Q: What does r2SCAN+rVV10 give for a surface Ir atom (bonded to H and 9 Ir, and to As of the adsorbate; 0.1 Å above the adsorbate-free surface's top heavy atom; one of 2 alike) beside reacted AsH3 (split into As (on Ir) and 3 × H (on Ir)) on clean Ir(111) surface (0.98 nm⁻² coverage) (remark: other products may be lower)?
A: The interatomic distance between bonded Ir and H atoms is 1.83 Å, the shortest Ir–Ir bond length is 2.72 Å, the longest Ir-Ir bond distance is 2.78 Å and the Ir–As bond length to the adsorbate is 2.42 Å.